Computed values

At the LAK on r2SCAN geometries level, an O atom (bonded to 2 In, 1 Ga and 1 Zn; 2.47 Å from the defect) at an O vacancy holding one H (charge -1; as H on metal; the missing O was bonded to 2 In and 1 Ga; nearest metals Ga at 2.1 Å, Ga at 2.3 Å, In at 2.6 Å, In at 2.8 Å and In at 3.5 Å) in non-crystalline InGaZnO₄ (remark: such values missed their lab check; a learned potential made the glass; it may ionize in a larger cell; metals trap two of the electrons, and in HSE06 such forms are almost never as stable as charge +1) shows a quadrupole coupling C_Q of ¹⁷O of 2.71 MHz.